| Compound | Space group | Functional | Surface energy per unit area [J m-2] |
|---|---|---|---|
| copper(II) metavanadate(001) surface | P-1 | r2SCAN+U | 0.14 |